First-principles data

SOGGA predicts that a neutral aluminum monovacancy (next to 5 Al, 5 Co and 4 Ru) in RuCo<sub>3</sub>CuAl<sub>3</sub> [P4mm, No. 99] (32-site supercell) has an average DOS within approximately ±0.4 eV of the Fermi level of 0.821 states/eV per atom, a spin polarisation in the vicinity of the Fermi level of -37.35 %, a cell spin magnetic moment of 12.87 μB and a maximum atom-resolved spin moment of 1.696 μB. HISS predicts that germanium at the arsenic position (8-fold site) in Ca<sub>6</sub>As<sub>3</sub>O<sub>2</sub> [Fmmm, No. 69] (1 of 9 replaced) has an average DOS within approximately ±0.4 eV of the Fermi level of 0.405 states/eV per atom. HSE06+D3(BJ) gives aluminum at the vanadium position in 1T-vanadium(IV) selenide (1 of 9 replaced) an average DOS within approximately ±0.4 eV of the Fermi level of 0.280 states/eV per atom, a spin polarisation in the vicinity of the Fermi level of 46.92 %, a cell spin magnetic moment of 8.17 μB and a maximum atom-resolved spin moment of 1.694 μB. HSE predicts that Rh<sub>4</sub>Sn<sub>3</sub>As [Pm, No. 6] has an average DOS within approximately ±0.4 eV of the Fermi level of 0.309 states/eV per atom. GGA-PBEsol predicts that vanadium at the molybdenum position (next to 8 W) in TaW<sub>3</sub>Mo<sub>4</sub> [Pmmm, No. 47] (1 of 16 replaced) has an average DOS within approximately ±0.4 eV of the Fermi level of 0.475 states/eV per atom. GGA-PBEsol gives W<sub>4</sub>Ir<sub>4</sub>MnCo<sub>7</sub> [Cm, No. 8] (small pair separation) an average DOS within approximately ±0.4 eV of the Fermi level of 0.824 states/eV per atom, a spin polarisation in the vicinity of the Fermi level of 0.03 %, a cell spin magnetic moment of 1.613 μB and a maximum atom-resolved spin moment of 0.312 μB. GGA-PBEsol predicts that iron at the vanadium position in Sr<sub>3</sub>HfV<sub>2</sub>O<sub>9</sub> [P-3m1, No. 164] (1 of 4 replaced) has an average DOS within approximately ±0.4 eV of the Fermi level of 0.205 states/eV per atom, a spin polarisation in the vicinity of the Fermi level of 1.24 %, a cell spin magnetic moment of 5.956 μB and a maximum atom-resolved spin moment of 3.669 μB. HSE predicts that scandium at the zirconium position in ZrV<sub>2</sub>Ga<sub>4</sub> [I4/mmm, No. 139] (1 of 4 replaced) has an average DOS within approximately ±0.4 eV of the Fermi level of 0.317 states/eV per atom. GGA-PBEsol predicts that TaNbNi<sub>2</sub>Pt<sub>2</sub> [Pmm2, No. 25] has an average DOS within approximately ±0.4 eV of the Fermi level of 0.666 states/eV per atom and a mixing enthalpy with respect to Pmmn NbNiPt and Pmmn TaNiPt of 2.131 meV atom⁻¹. HISS gives Ta<sub>2</sub>NbW<sub>5</sub> [P2/m, No. 10] an average DOS within approximately ±0.4 eV of the Fermi level of 0.531 states/eV per atom. LAK gives antimony at the titanium position in H-phase Ti<sub>2</sub>AlC (1 of 16 replaced) an average DOS within approximately ±0.4 eV of the Fermi level of 0.364 states/eV per atom. HSE gives Ga substituting for Fe in Hf3FeN [Cmcm] (1 in 6) an average DOS within approximately ±0.4 eV of the Fermi level of 0.372 states/eV per atom. GGA-PBEsol predicts that CaTi2O4-type triiron tetraoxide has an average DOS within approximately ±0.4 eV of the Fermi level of 0.544 states/eV per atom and a maximum atom-resolved spin moment of 3.473 μB. In the lab, Fe3O4 (Fd-3m) shows an ordered moment of 4 μB (powder, for Fe, 298 K, A (tetrahedral) site, room temperature uncertain). r2SCAN+SOC predicts that a neutral palladium-on-hafnium antisite defect in HfPd<sub>3</sub> [Pm-3m, No. 221] (32-site supercell) (remark: doubtful) has an average DOS within approximately ±0.4 eV of the Fermi level of 0.307 states/eV per atom. MS1 gives YbCr<sub>2</sub>Si<sub>2</sub> [I4/mmm, No. 139] (remark: 4f moments left out) an average DOS within approximately ±0.4 eV of the Fermi level of 0.482 states/eV per atom, a spin polarisation in the vicinity of the Fermi level of 11.99 % and a maximum atom-resolved spin moment of 0.143 μB. HSE predicts that thallium at the aluminum position (11-fold site) in delta-Pd<sub>2</sub>Al<sub>3</sub> (1 of 27 replaced) has an average DOS within approximately ±0.4 eV of the Fermi level of 0.208 states/eV per atom.